- galena (lead monosulfide) (space group #225), (110)-oriented surface, 4.2-Å-thick slab: GLLB-SC calculated minimum vertical band gap 3.695 eV; vs experiment: bulk PbS (rocksalt, Fm-3m): smallest direct gap = 0.41 eV (300 K)